First-principles data

Ag3As11 (space group Cm), -2% biaxial strain in the (001) plane by HSE -> longest Ag bond length in the first coordination shell 2.715 Å
AgMnInTe₃ (space group P1, No. 1), +1.5% biaxial strain in the (100) plane by r²SCAN -> longest Ag bond length in the first coordination shell 2.836 Å, out-of-plane strain normal to (100) -1.795 %
IrAgCu₃ (space group Cm, No. 8), +3.6% biaxial strain in the (001) plane by r²SCAN -> longest Ag bond length in the first coordination shell 2.777 Å, out-of-plane strain normal to (001) -2.837 %
Ag₂CdSiSSe₃ (space group Cm, No. 8), -1% biaxial strain in the (001) plane by HSE -> longest Ag bond length in the first coordination shell 2.668 Å, out-of-plane strain normal to (001) 1.271 %
Na3Ag2AuF6 (space group C2/m), +0.8% biaxial strain in the (001) plane by r²SCAN -> longest Ag bond length in the first coordination shell 2.072 Å, out-of-plane strain normal to (001) -0.375 %
Ag₂CdSiS₄ (space group Pmn2₁, No. 31), -0.8% biaxial strain in the (010) plane by HSE -> longest Ag bond length in the first coordination shell 2.587 Å, out-of-plane strain normal to (010) 0.909 %
Ba₂Cu₃AgO₄ (space group C2/m, No. 12), +2% uniaxial strain along [010] by r²SCAN -> longest Ag bond length in the first coordination shell 2.087 Å, mean lateral strain ε_lat -0.498 %
Sr₃Ca₃Pt₃Ag₂Au (space group C2, No. 5), +2.4% biaxial strain in the (100) plane by r²SCAN -> longest Ag bond length in the first coordination shell 3.450 Å, out-of-plane strain normal to (100) -1.578 %
Au₆LiAg (space group Cmmm, No. 65) by r²SCAN -> longest Ag bond length in the first coordination shell 2.907 Å
AgGeSeS₂ (space group C2/m, No. 12), +1.5% biaxial strain in the (001) plane by r²SCAN+D3(BJ) -> longest Ag bond length in the first coordination shell 2.595 Å, out-of-plane strain normal to (001) -1.644 %
Ag2Al2STeSe2 (space group C2), +1% biaxial strain in the (001) plane by r²SCAN -> longest Ag bond length in the first coordination shell 2.789 Å, out-of-plane strain normal to (001) -1.228 %